Computed values

Calculations on the band of the antisymmetric C-H stretch of CH3 bonded to O (6 modes per cell) at the reacting site after the step Hf-O-H* + Ti(OMe)4 → Hf-O-Ti(OMe)3* + MeOH (earlier: HfCl4 binds at O-H and loses Cl as HCl, then H2O replaces the grafted group's Cl with OH, releasing HCl (three times)) on hydroxylated (101) face of α-cristobalite SiO2 with 4.9 OH nm⁻² present as single silanols (cell area 1.6 nm²) with rev-vdW-DF2 (remark: such values missed their lab check in r2SCAN+rVV10; the product may have lower forms) yield a harmonic wavenumber (intensity-weighted mean) of 2991 cm-1.